Simulation summary

crystal, space group, case, functional, remark, result
vanadium(IV) sulfide (VS2), -, "two-dimensional (2D) nanosheet, on the lattice of NbS2", BLYP, -, maximum spin magnetic moment on a single atom 0.869 Bohr magnetons
Sr2NiCoO6, P4/mmm, -, GGA-PBEsol, doubtful, maximum spin magnetic moment on a single atom 1.846 Bohr magnetons
PbBiFeTiO6, Imm2, "+3% biaxial strain in the (001) plane, other dimensions held", r²SCAN, -, maximum spin magnetic moment on a single atom 4.023 Bohr magnetons; energy relative to the unstrained structure 18.84 meV/atom; mean biaxial stress (tension positive) 7.410 GPa
cobaltous bromide (CoBr2), -, two-dimensional (2D) nanosheet, GGA-PBE, -, maximum spin magnetic moment on a single atom 2.474 Bohr magnetons